Simulation summary

Crystal; Symmetry; Case; observed; Method; Remark; Result
FeN2; Pnnm; keeping the RuN2 lattice; -; LDA; -; "electronic density of states near the Fermi level (within about 0.2 eV) 1.053 states/eV per atom; spin polarization near the Fermi level -59.37 %; largest atomic spin magnetic moment 0.512 μ_B"
HfTa3Nb2Au2; I4mm; -; -; LDA; doubtful: it includes the strain energy of another functional's geometry; alloy formation enthalpy from the P4/mmm parent compounds Ta2NbAu and Hf2NbAu -6.941 meV atom⁻¹
Cr3Si-type Mo3Al; -; -; -; WC; without LO-TO splitting; highest-frequency Γ mode without LO–TO splitting 355 cm^-1
BaSrAgBi; F-43m; under 6 GPa; -; BLYP; -; volume 31.9 Å³/atom
Bi2Se3; P21/m; (100)-plane biaxial strain: -4.5%; unstrained Bi2Se3 (phase not stated): band gap = 0.3 eV (direct); r2SCANh+SOC; -; calculated band gap Eg 1.17 eV
CrSn2; I4/mmm; -; -; HSE06; -; "elastic modulus C33 156.7 GPa; elastic modulus C44 85.49 GPa; Poisson's ratio from the Hill-averaged bulk and shear moduli 0.245; longitudinal wave velocity of the polycrystalline aggregate 4.900 km s⁻¹; aggregate shear-wave velocity VS 2.848 km s⁻¹; Debye temperature ΘD from the average sound velocity 357.4 K"
Pt2ZnB; Imma; -; -; MS-PBEl; -; calculated band gap Eg 0.00 eV
CaCuNiP2; I-4m2; -; -; HSE12s+SOC; -; calculated band gap Eg 0.00 eV
Ba3La3YO9; R3; -; -; PBEsol; -; "mean electronic dielectric constant ε∞ 4.317; directionally averaged long-wavelength refractive index 2.078; birefringence (ne − no) 0.001"
Ti4NO; P2/m; -; -; PBEsol; -; formation enthalpy -1.68 eV/atom
InGa3P4; Pm; under 6 GPa; -; PBE0; -; minimum optical phonon frequency ω_min at the Γ point (imaginary modes negative) 55.43 cm^-1
IrWO5; Amm2; -; -; PBEsol; -; Debye temperature ΘD from the average sound velocity 467.8 K
Ba2SrY; Cmmm; -; -; LDA; -; calculated band gap Eg 0.00 eV
NbNi3; Pm-3m; -; -; MS1; -; net spin moment 0.22 μ_B/atom
B7P2As3Sb2; R3m; -; -; CAM-B3LYP; -; volume 14.3 Å³/atom
CrB-type YGe; -; uniaxial strain ε = -3.6% along [100]; -; PET-OMat-S (machine-learned potential); without LO-TO splitting; highest-frequency Γ mode without LO–TO splitting 209 cm^-1
BaAu2ZnGa; I-4m2; -; -; vdW-DF-cx; without LO-TO splitting; highest-frequency Γ mode without LO–TO splitting 177 cm^-1
Pt2CoIn; P4/mmm; keeping the Pt2AuIn lattice; -; HSE06; without LO-TO splitting; highest-frequency Γ mode without LO–TO splitting 173 cm^-1
Cd3ZnSe4; I-42m; -; -; PET-OMAD-S (machine-learned potential); -; minimum optical phonon frequency ω_min at the Γ point (imaginary modes negative) 46.31 cm^-1
PbBrI; P21/m; (100)-plane biaxial strain: +1%; -; r2SCAN+rVV10; -; volume 39.9 Å³/atom
WPt2Ni2; C2/m; -; -; mBEEF; -; formation enthalpy -0.26 eV/atom
SrTiN2; R-3m; -; -; LDA; -; volume 12.1 Å³/atom
Cu3Ni3Sn2; Fmmm; +3% biaxial strain in (100), no Poisson relaxation; -; PBEsol; without LO-TO splitting; highest-frequency Γ mode without LO–TO splitting 219 cm^-1
Ba2TiTaO6; Fm-3m; -; -; r²SCAN; -; "electronic density of states near the Fermi level (within about 0.2 eV) 0.233 states/eV per atom; isotropic shear modulus μ (Hill approximation) 107.2 GPa; polycrystalline Young's modulus (Hill) 268.2 GPa; elastic modulus C11 322.6 GPa; elastic modulus C12 107.9 GPa; elastic modulus C44 107.1 GPa"